r2SCAN run on C (space group Fd-3m), Sr on C's site, charge +1, 3 unpaired electrons finished: distance of the strontium atom from its nominal lattice position = 0.16 Å